First-principles data

HSE06 hybrid DFT predicts that trigonal AcMn2O6 [P-31m, #162] has a calculated electronic band gap of 0.35 eV. r2SCAN meta-GGA predicts that orthorhombic TaRhPt [Imm2, #44] has an electric field gradient (EFG) Vzz at tantalum nuclei of 5.50 ×10²¹ V/m², a magnitude of CQ(Ta) of 422 MHz and a highest Ta NQR frequency of 86.0 MHz. r²SCAN+rVV10 predicts that Ba5As3 [P63/mcm] has a calculated Eg^dir of 0.66 eV. r2SCAN meta-GGA predicts that the Al0.7Si0.3O1.65/Ge insulator-semiconductor interface (remark: a learned potential made the glass; this method failed its lab check) has a ρ (insulator) of 2.523 g/cm3 and an electronic dielectric constant of the gate insulator of 2.377. r²SCAN + SOC gives monoclinic V4MnFe [C2/m, #12] a mL(Mn) with the spin axis along [−0.03 0 1] of 0.007 Bohr magnetons, a mL(Fe) with the spin axis along [−0.03 0 1] of 0.037 Bohr magnetons, a mL(Mn) with the spin axis along [1 0 0.56] of 0.009 Bohr magnetons and a mL(Fe) with the spin axis along [1 0 0.56] of 0.037 Bohr magnetons. r2SCAN meta-GGA predicts that LaRhSn5 [P4/mmm] has a K/G of 3.18. r2SCAN meta-GGA predicts that orthorhombic HfTi2Sn [Cmcm, #63] has an electron population outside the atomic regions per formula unit of 0.20. r²SCAN+rVV10 gives monolayer PtTe2 on Ag(111) a shift of the vacuum level caused by the 2D overlayer of -0.026 eV. r²SCAN+rVV10 with HSE06 band edges predicts that orthorhombic Ca2Ga2O5(010) with an orthorhombic Mo2C(010) overlayer (remark: this method failed a lab check: a barrier's change between two metals on one substrate) has an electron barrier height of 0.92 eV and a hole barrier height of 3.08 eV. r2SCAN meta-GGA predicts that monoclinic GdMoN3 [C2/c, #15] has a one-dimensional rms displacement of Gd atoms at 0 K of 0.034 Å, a one-dimensional rms displacement of Mo atoms at 0 K of 0.032 Å and a one-dimensional rms displacement of N atoms at 0 K of 0.058 Å. GW (G₀W₀@HSE06) predicts that Cu2CdSnSe2S2 [C2] has a calculated electronic band gap of 1.09 eV. r²SCAN + SOC predicts that tetragonal Cd5OS4 [I-4m2, #119] (remark: The undoped crystal's own electrons and holes change the coefficient by 10 μV/K or more up to 10¹⁸ per cm³ at 900 K, and the second set's often at heavier doping and lower temperature too. Those values hang on the gap, and on giving electrons and holes the same relaxation time. r2SCAN usually makes a gap too narrow. HSE06 gives these bands a gap of 1.73 eV) has a ni at 600 K of 6e+14 per cm³.